DD-PBE0 on HSE06 geometries run on rock-salt magnesium monoxide, (Va_Mg + Na_Mg) complex, charge -1, spin 1, about C2v symmetry, nucleus: Na with 6 O at 2.21 to 2.25 Å, part of the defect, 2.25 Å from the atom with the most spin (remark: the isotropic part lacks core polarization) finished: ²³Na isotropic hyperfine coupling constant = -2.74 MHz, b(²³Na) [A∥ = a + 2b] = -0.81 MHz